formula & space group & case & theory & result \\
\hline
Cs$_2$SnO$_3$ & Cmc2$_1$ & - & r2SCAN+rVV10 & magnetic moment 0.00 μB/atom \\
YNi$_2$Ge$_2$ & I4/mmm & - & the RPA on formation and cohesion (on PBEsol's orbitals) & formation energy by the RPA -0.71 eV per atom \\
CoNi$_3$Si$_2$ & P-3m1 & - & r²SCAN & volume 10.6 Å³/atom \\
KMgAlF$_6$ & F-43m & - & G0W0 with the Bethe-Salpeter equation (from r2SCAN) & computed optical gap by G0W0 and the Bethe-Salpeter equation 11.23 eV; energy of the lowest direct exciton by G0W0 and the Bethe-Salpeter equation 11.23 eV; computed binding energy of the exciton that the optical gap counts 1.61 eV \\
Ba$_2$FeRuO$_6$ & Fm-3m & u: 5.2, double counting: following, kelvin: 600 & PBEsol+DMFT at 600 K with U = 5.2 eV & magnetic ions' share of the states at the poorer edge of the gap by DMFT, taken as 0 if there is no gap or a wide band sets it 4 % \\
La$_{13}$Sm$_3$Mg$_4$Cu$_4$ & R3m & - & GGA-PBEsol & energy to lift an f electron into the empty bands, in the Hubbard-I limit 5.4 eV \\
Mg$_2$BiI & I-42d & - & GGA-PBE & computed least direct gap 0.88 eV \\
Ni$_2$FeOF$_5$ & P-42$_1$m & - & r2SCAN+U & formation energy -2.22 eV/atom \\
Ca$_3$Ge$_2$O$_4$Te$_3$ & R3m & - & r²SCAN & electronic permittivity by r2SCAN 5.47 \\
RbLuW$_2$O$_8$ & P-3m1 & - & HSE & computed least direct gap 6.43 eV; density 5.18 g/cm³ \\
ScCoAl5 & I4/mmm & - & r²SCAN & formation energy -0.41 eV/atom \\
LiNi$_4$CuSi$_2$ & P4/mmm & - & r²SCAN & bulk modulus 189 GPa \\
Li$_2$VO$_2$(PO$_4$) & Pna2$_1$ & - & r2SCAN+U & formation energy -2.51 eV/atom \\
Mg$_3$SiTe & P4/nmm & - & Slack's formula on r2SCAN's elastic constants & lattice thermal conductivity at 300 K by Slack's formula 3.3 W/(m K) \\
ZnBeGe$_2$N$_4$ & Pm & - & r2SCANh & magnetic moment 0.00 μB/atom \\
CsKPbCl$_6$ & F-43m & - & HSEsol & computed least direct gap 2.60 eV; density 3.63 g/cm³ \\